{"formula": "Zn/Ta co-substituted GaN in the layered hexagonal phase, kept flat, with cation-site fractions of 33.3% and 16.7%, respectively", "case": "fully relaxed, single Ga24Zn16Ta8N48 SQS", "xc": "DFT (PBEsol)", "remark": "the same calculation in HSE06 missed its lab check", "calculated band-gap energy (counting any defect levels) [eV]": 1.60}
{"formula": "Ti-doped t-HfO2 (P42/nmc, 6.25% Ti on cation sites)", "case": "0% biaxial strain relative to the polar phase's (001) plane, lowest-energy orientation for this phase, one Hf30Ti2O64 SQS cell", "xc": "r2SCAN+rVV10", "remark": "the tetragonal cell is distorted, and is tetragonal only on average", "mass per unit volume [g/cm^3]": 10.155, "effective polar phonon frequency [1/cm]": 241}
{"formula": "single Ta adatom on a free-standing pristine 1H-TaS2 monolayer", "case": "at the relaxed adatom position", "xc": "rev-vdW-DF2", "net atomic charge of Ta from Bader analysis [e]": 1.22, "Hirshfeld-partitioned spin magnetization on Ta [μ_B]": 0.00, "net magnetic moment (spin) [μ_B]": 0, "shortest Ta–S interatomic distance [angstrom]": 2.27, "minimum Ta-Ta interatomic separation [angstrom]": 2.93}
{"formula": "atomic Cl adsorbed on Si(100)-(2×1), with one Cl on each dimer atom", "case": "coverage 0.85 per nm²", "xc": "HSE06-D3//r2SCAN+rVV10", "remark": "not checked against measurements; a bond of the surface opens", "adsorbate binding energy E_b (more negative = stronger binding) [eV]": -1.60, "adsorption energy E_ads, with ½ E(Cl2) as the adsorbate reference [eV]": -0.28}
{"formula": "B20 AlPt", "sg": "No. 198", "xc": "RPBE", "remark": "not checked against measurements", "ballistic conductance per unit area across the (001) plane [×10¹⁵ S/m²]": 0.229, "ballistic conductance per unit area across the (110) plane [×10¹⁵ S/m²]": 0.224, "ballistic conductance per unit area across the (111) plane [×10¹⁵ S/m²]": 0.230, "ballistic conductance per area, mean over all planes [×10¹⁵ S/m²]": 0.227}
{"formula": "wurtzite GaN", "sg": "P63mc", "case": "interstitial Co, charge +1, spin 1, about C3v symmetry, nucleus: Ga with 4 N at 1.94 to 1.97 Å, 3.98 Å from the atom with the most spin, mean of 3 alike", "xc": "r2SCAN on HSE06 geometries", "remark": "the isotropic part lacks core polarization; in a test radical the isotropic part was over 25% off the all-electron value", "⁶⁹Ga isotropic hyperfine coupling [MHz]": 15.7, "⁶⁹Ga anisotropic hyperfine parameter b (A∥ = a + 2b) [MHz]": 1.34}
{"formula": "O at the asymmetric 35.4° grain boundary (1 -4 1)/(-11 -4 5) (Σ27) in bcc Mo", "case": "lowest arrangement found, 3.17 solute atoms per nm²", "xc": "DFT (r2SCAN)", "remark": "not checked against measurements; the solute changed the boundary's structure", "E_seg relative to the most stable site in bulk Mo, averaged per solute atom (negative if bound) [eV]": -2.87}
{"formula": "gaseous WCl4Br⁻", "case": "triplet, anion of: bromotetrachlorotungsten", "xc": "ωB97X-D3(BJ)", "smallest tungsten–chlorine internuclear separation (central atom to ligand) [angstrom]": 2.280, "longest centre–ligand distance r_max(W–Cl) [angstrom]": 2.387, "W–Br distance [angstrom]": 2.536, "Br-W-Cl bond angle (min.) [°]": 90, "max. bond angle Br-W-Cl [°]": 180, "smallest chlorine–tungsten–chlorine angle [°]": 90}